DFT results

* InAlO3 in R3c, (11-20) surface, 5.2 Å film: GGA-PBEsol computed E_gap 1.68 eV
* Ga3P2Bi in I-4m2, neutral Ga vacancy (next to 2 Bi and 2 P), 30-atom cell, from the pure elements: PET-OMAD-S (machine-learned potential) formation enthalpy 0.80 eV
* orthorhombic CrO3Y, (001) surface plane, d_slab = 5.2 Å: GGA-PBEsol (remark: not the ground state) surface energy σ 1.60 J m⁻²
* CuPt-ordered AsIn2P in R3m, (11-20) surface plane, d_slab = 8.5 Å: GGA-PBE E_vac − E_CBM 4.00 eV
* tantalum niobium phosphide (TaNbP2) in Pc, (010) surface plane, d_slab = 14.1 Å: GGA-PBEsol computed E_gap 0.00 eV
* MoTi intermetallic in Pm-3m, (110) surface plane, d_slab = 4.4 Å: GGA-PBEsol computed E_gap 0.00 eV
* GeGa2Te4 in R3m: rVV10 lattice parameter a 4.146 angstrom, c-axis lattice parameter 40.24 angstrom, density 6.007 g/cm³, average nearest-neighbor distance 2.841 angstrom, average layer-to-layer distance 13.41 angstrom
* Sn4S6TeSe in Pm: PET-OMAD-S+D3(BJ) (machine-learned potential) average volume per atom 22.5 Å^3/atom
* HfZrC2 in P4/mmm, (110) surface, 7.0 Å film: LDA (VWN) density of electronic states g(E) within roughly 0.2 eV on either side of the Fermi level 0.207 states/eV per atom
* wurtzite AlN, (10-10) surface plane, d_slab = 13.5 Å: PBE+D3(BJ) E_vac − E_CBM 2.99 eV [observed: AlN (P63mc): electron affinity = 1.9 eV]
* L10 FeNi, (110) surface plane, d_slab = 7.0 Å: GGA-PBEsol surface energy σ 2.76 J m⁻²
* BaSrTi2O6 in R3m: r²SCAN highest zone-center phonon frequency of the computed cell 805.0 1/cm